1. 4H-SiC (P6_3mc, no. 186), beryllium-on-carbon substitution, polytype 4H, site C(k), defect charge +4, Be relaxed off-site (akin to interstitial + adjacent vacancy), scattering by free carriers excluded, direction-averaged: PBEsol (partly with r2SCAN force constants) + T-matrix and Boltzmann transport (remark: the same calculation in r2SCAN missed its lab check on dopants that give free carriers; the defect's scattering is probably a little low; from a small supercell, whose images affect the defect strongly) defect concentration at which κ_latt(300 K) is 10% below its defect-free value 3e+18 per cm³, defect concentration at which κ_latt(300 K) is 50% below its defect-free value 5.5e+19 per cm³
2. w-InN, fluorine-on-nitrogen substitution, q = +2, without phonon-carrier scattering, orientational average: r2SCAN + T-matrix and Boltzmann transport (remark: this method missed its lab check on dopants that give free carriers; the defect's scattering is probably a little low) defect concentration at which κ_latt(300 K) is 10% below its defect-free value 5.6e+18 per cm³, defect concentration at which κ_latt(300 K) is 50% below its defect-free value 8.2e+19 per cm³
3. cubic GaP, magnesium-on-gallium substitution, q = -1, without phonon-carrier scattering: r2SCAN + T-matrix and Boltzmann transport (remark: this method missed its lab check on dopants that give free carriers; the defect's scattering is probably a little low) defect concentration at which κ_latt(300 K) is 10% below its defect-free value 1.1e+19 per cm³, defect concentration at which κ_latt(300 K) is 50% below its defect-free value 1.5e+20 per cm³
4. zinc-blende GeSi (F-43m, no. 216), niobium-on-germanium substitution, ordered model, q = +1, Nb relaxed off-site, without phonon–carrier scattering: PBEsol (partly with r2SCAN force constants) + T-matrix and Boltzmann transport (remark: the same calculation in r2SCAN missed its lab check on dopants that give free carriers; from a small supercell, whose images affect the defect strongly; the real, disordered material conducts heat much less well) defect concentration at which κ_latt(300 K) is 10% below its defect-free value 3.7e+18 per cm³, defect concentration at which κ_latt(300 K) is 50% below its defect-free value 5.1e+19 per cm³
5. diamond cubic Si, tantalum on a lattice site, charge state q = 0, spin S = 1/2: r2SCAN + T-matrix and Boltzmann transport (remark: this method missed its lab check; leaves out scattering by the defect's spin or reorientation; rough, as its electronic state depends on the k-points; sensitive to a small gap between the defect's levels) defect concentration at which κ_latt(300 K) is 10% below its defect-free value 1.1e+18 per cm³, defect concentration at which κ_latt(300 K) is 50% below its defect-free value 2.8e+19 per cm³
6. wurtzite AlN (P63mc), As on Al's site, charge +2, no free-carrier scattering, averaged over directions: r2SCAN + T-matrix and Boltzmann transport (remark: this method missed its lab check on dopants that give free carriers; the defect's scattering is probably a little low) defect concentration at which κ_latt(300 K) is 10% below its defect-free value 8.4e+18 per cm³, defect concentration at which κ_latt(300 K) is 50% below its defect-free value 1.1e+20 per cm³
7. wurtzite BeO (P63mc), vacancy on Be's site, charge -2, no free-carrier scattering, averaged over directions: PBEsol (partly with r2SCAN force constants) + T-matrix and Boltzmann transport (remark: the same calculation in r2SCAN missed its lab check on dopants that give free carriers; the defect's scattering is probably a little low; a lower structure may have been missed; this charge state may not be the stable one) defect concentration at which κ_latt(300 K) is 10% below its defect-free value 8.8e+18 per cm³, defect concentration at which κ_latt(300 K) is 50% below its defect-free value 1.1e+20 per cm³
8. baddeleyite-type HfO2, nitrogen-on-oxygen substitution, threefold-coordinated O site, -1 charge state, free-carrier scattering neglected, directionally averaged: r2SCAN + T-matrix and Boltzmann transport (remark: this method missed its lab check on dopants that give free carriers; the defect's scattering is probably a little low; the host's anharmonic force constants fit less well than usual) defect concentration at which κ_latt(300 K) is 10% below its defect-free value 4.4e+20 per cm³
9. rock-salt MgO, silver-on-magnesium substitution, q = -1, without phonon-carrier scattering: HSE06 (partly with r2SCAN force constants) + T-matrix and Boltzmann transport (remark: the same calculation in r2SCAN missed its lab check on dopants that give free carriers; the defect's scattering is probably a little low) defect concentration at which κ_latt(300 K) is 10% below its defect-free value 2.4e+19 per cm³, defect concentration at which κ_latt(300 K) is 50% below its defect-free value 3.8e+20 per cm³
10. cubic InP (F-43m, no. 216), hydrogen-on-phosphorus substitution, charge state +2, off-center H, free-carrier scattering neglected: r2SCAN + T-matrix and Boltzmann transport (remark: this method missed its lab check on dopants that give free carriers; the defect's scattering is probably a little low) defect concentration at which κ_latt(300 K) is 10% below its defect-free value 4.5e+17 per cm³, defect concentration at which κ_latt(300 K) is 50% below its defect-free value 1.1e+19 per cm³
11. bixbyite In2O3 (Ia-3), Zn on In's site, C2-symmetric In site, charge -1, no free-carrier scattering: r2SCAN + T-matrix and Boltzmann transport (remark: this method missed its lab check on dopants that give free carriers; the defect's scattering is probably a little low) defect concentration at which κ_latt(300 K) is 10% below its defect-free value 2.6e+20 per cm³
12. wurtzite GaN, erbium-on-gallium substitution, defect charge q = 0, orientation-averaged: PBEsol (partly with r2SCAN force constants) + T-matrix and Boltzmann transport (remark: the same calculation in r2SCAN missed its lab check; from a small supercell, whose images affect the defect strongly) defect concentration at which κ_latt(300 K) is 10% below its defect-free value 3.2e+18 per cm³, defect concentration at which κ_latt(300 K) is 50% below its defect-free value 6.4e+19 per cm³
13. β-Si3N4 (P63/m), interstitial O, charge -2, no free-carrier scattering, averaged over directions: r2SCAN + T-matrix and Boltzmann transport (remark: this method missed its lab check on dopants that give free carriers; the defect's scattering is probably a little low; this method makes the pure crystal's conductivity far too high; a defect's relative effect may be much too large) defect concentration at which κ_latt(300 K) is 10% below its defect-free value 8.4e+18 per cm³, defect concentration at which κ_latt(300 K) is 50% below its defect-free value 1.4e+20 per cm³
14. ZB GaAs, calcium-on-gallium substitution, q = -1, without phonon-carrier scattering: HSE06 (partly with r2SCAN force constants) + T-matrix and Boltzmann transport (remark: the same calculation in r2SCAN missed its lab check on dopants that give free carriers; the defect's scattering is probably a little low; from a small supercell, whose images affect the defect strongly) defect concentration at which κ_latt(300 K) is 10% below its defect-free value 3.4e+18 per cm³, defect concentration at which κ_latt(300 K) is 50% below its defect-free value 8.7e+19 per cm³
15. zinc-blende InAs, As vacancy, q = +1, without phonon-carrier scattering: PBEsol (partly with r2SCAN force constants) + T-matrix and Boltzmann transport (remark: the same calculation in r2SCAN missed its lab check on dopants that give free carriers; the defect's scattering is probably a little low; the host's gap nearly or wholly closes in this functional; a lower structure may have been missed; this charge state may not be the stable one) defect concentration at which κ_latt(300 K) is 10% below its defect-free value 1.4e+18 per cm³, defect concentration at which κ_latt(300 K) is 50% below its defect-free value 3.1e+19 per cm³
16. alpha-Ga2O3 (R-3c, no. 167), titanium-on-gallium substitution, q = +1, without phonon-carrier scattering, orientational average: PBEsol (partly with r2SCAN force constants) + T-matrix and Boltzmann transport (remark: the same calculation in r2SCAN missed its lab check on dopants that give free carriers; the defect's scattering is probably a little low) defect concentration at which κ_latt(300 K) is 10% below its defect-free value 3.4e+20 per cm³